Simulation summary

EtOH adsorbed on hydroxylated anatase TiO2(001), with 4.7 terminal OH per nm², undissociated, 0.78 molecules/nm²
functional: RPBE-D3//r2SCAN+rVV10
remark: not checked against measurements; the real surface's reconstruction is left out
adsorption energy (negative if bound): -0.62 eV

AlCl₃ on unpassivated C54-TiSi₂(001), undissociated, 0.64 molecules/nm²
functional: optB88-vdW
remark: not checked against measurements; the thin slab distorts; counts from the monomer, though the vapour can be largely dimers; the surface is metastable, as it has a lower form; at best metastable, as a reacted form is lower in r2SCAN+rVV10; a bond of the surface opens
adsorption energy (negative if bound): -2.94 eV

iPrOH adsorbed on 4H-SiC(0001), with one H on each top Si atom, undissociated, 1.02 molecules/nm²
functional: ωB97M-V//r2SCAN+rVV10
remark: not checked against measurements
adsorption energy (negative if bound): -0.30 eV

TaCp(CO)4 adsorbed on Al-terminated Al3Ta(110) precovered with 17.2 Al per nm², slab cell with a surface area of 1.86 nm²
functional: rev-vdW-DF2
remark: this method missed its lab check on clean surfaces
adsorption energy E_ads (negative = bound): -0.55 eV
ΔE_ads relative to the clean surface (positive = weaker adsorption): 0.31 eV

NMe3 adsorbed on Co(0001), with a full layer of H in fcc hollows, undissociated, 1.19 molecules/nm²
functional: vdW-DF2
remark: not checked against measurements; at best metastable, as a reacted form is lower in r2SCAN+rVV10
adsorption energy (negative if bound): -0.48 eV

CH₃CH(CH₃)CH₂CH(CH₃)CH₃* on Ru(101̄1)
functional: optB88-vdW//rev-vdW-DF2
remark: the same calculation in rev-vdW-DF2 missed its lab check
adsorption energy E_ads (negative = bound): -0.90 eV
formation energy ΔEf with respect to gaseous CH₄ and H₂: 2.85 eV

AlH3(NMe3) adsorbed on bare NiSi(010), in the setting Pnma, whose b is the shortest axis, undissociated, 0.89 molecules/nm²
functional: vdW-DF2
remark: not checked against measurements; the slab relaxes otherwise than in r2SCAN+rVV10; the thin slab distorts; the surface is metastable, as it has a lower form; at best metastable, as a reacted form is lower in r2SCAN+rVV10
adsorption energy (negative if bound): -0.75 eV

NH2 adsorbed on Si(111), with one H on each top Si atom, coverage 0.87 per nm², intact
functional: ωB97M-V//r2SCAN+rVV10
remark: not checked against measurements; at best metastable, as a reacted form is lower in r2SCAN+rVV10; a bond of the surface opens
adsorption energy (negative if bound): -1.18 eV

acetic acid adsorbed on Si0.5Ge0.5(100), with OH on each dimer's Si and H on its Ge, on alternate sides of the row, undissociated, 0.82 molecules/nm²
functional: rev-vdW-DF2//r2SCAN+rVV10
remark: not checked against measurements; one random arrangement of the alloy; at best metastable, as a reacted form is lower in r2SCAN+rVV10
adsorption energy (negative if bound): -0.86 eV

HCl on the bare niobium (110) surface, undissociated, 0.81 molecules/nm²
functional: RPBE
remark: the same calculation in r2SCAN+rVV10 missed its lab check; at best metastable, as a reacted form is lower in r2SCAN+rVV10
adsorption energy (negative if bound): -0.06 eV

HCl on amorphous Si₂N₂O with 1.7 NH₂/nm², 3.4 OH/nm² and 3.4 NH/nm², undissociated, 0.85 molecules/nm²
functional: rev-vdW-DF2//r2SCAN+rVV10
remark: not checked against measurements; one small patch, and a learned potential made the glass; the surface is metastable, as it has a lower form; at best metastable, as a reacted form is lower in r2SCAN+rVV10
adsorption energy (negative if bound): -0.57 eV

SiMe3Cl adsorbed on fluorinated bixbyite Y2O3(111), with 3.1 bridging F per nm², undissociated, 0.52 molecules/nm²
functional: HSE06-D3//r2SCAN+rVV10
remark: not checked against measurements; at best metastable, as a reacted form is lower in r2SCAN+rVV10
adsorption energy (negative if bound): -1.14 eV

cyclo[CH₂CH₂CH₂CHCH]* on Al/Co-terminated CoAl(110)
functional: rev-vdW-DF2
remark: this method missed its lab check
adsorption energy E_ads (negative = bound): -1.38 eV
formation energy ΔEf with respect to gaseous CH₄ and H₂: 3.42 eV

Ir(Me-amd)(CO)2 adsorbed on Si-terminated IrSi(011) (axes b < a < c), Me-amd: N,N'-dimethylacetamidinate
functional: RPBE//rev-vdW-DF2
remark: the same calculation in rev-vdW-DF2 missed its lab check
adsorption energy E_ads (negative = bound): -1.42 eV
formation energy referenced to solid Ir and gas-phase CH₄, NH₃, H₂O and H₂: 8.27 eV

GaEt3 adsorbed on hydroxylated β-Ga2O3(010), with 5.8 terminal OH and 5.8 bridging OH per nm², coverage 0.73 per nm², intact
functional: r2SCAN+rVV10
remark: not checked against measurements
adsorption energy (negative if bound): -1.33 eV

W(NtBu)2(NMe2)2 adsorbed on bare Ir(111), coverage 0.63 per nm², intact
functional: rev-vdW-DF2
remark: the same calculation in r2SCAN+rVV10 missed its lab check
adsorption energy (negative if bound): -3.14 eV